DFT results

Au₃PdI₈ (C2/m) by r²SCAN+rVV10 → average QTAIM atomic volume of Pd 20.4 Å^3, average QTAIM atomic volume of Au 23.9 Å^3, average QTAIM atomic volume of I 40.1 Å^3
La5O4(TeO3)2Cl3 (C2/m) by r²SCAN → principal EFG component V_zz at the Te site -48.7 ×10²¹ V/m², tellurium electric field gradient (EFG) asymmetry parameter 0.14